According to hybrid DFT (HSE06), a Zn–Li defect pair (Zn_Ga–Li_Ga) in hexagonal gallium mononitride (charge -1, spin 1, about Cs symmetry, nucleus: Ga with 4 N at 1.90 to 1.95 Å, 1.95 Å from the atom with the most spin, mean of 2 alike) (remark: the isotropic part lacks core polarization) has an A_iso(⁶⁹Ga) of -50.3 MHz and an axial hyperfine coupling constant b of ⁶⁹Ga (with A∥ = a + 2b) of 0.56 MHz.